Calculated properties

HSE06 run on CdInAlSe4 [I-4], on the lattice of MgInAlSe4 finished: calculated Eg^dir = 2.411 eV
PET-OMAD-S (machine-learned potential) run on Cd4HgZnSe6 [P3m1] finished: GH = 15.19 GPa, E_VRH = 41.55 GPa, single-crystal elastic constant C11 = 71.02 GPa, single-crystal elastic constant C12 = 43.37 GPa, single-crystal elastic constant C13 = 38.53 GPa, single-crystal elastic constant C33 = 88.02 GPa